Calculated properties

| Formula | Symmetry | Method | Bulk modulus B [GPa] |
|---|---|---|---|
| Cu₂₁IrRh₆Mg₁₄ | P-1 | DFT-r2SCAN | 119 |
| Sc₂C | R-3m | r2SCAN+D4 | 88 |